Simulation summary

Mn5Fe2Ni3 [P4/mmm], (110) surface, 4.0 Å film / HSE06 / work function 3.91 eV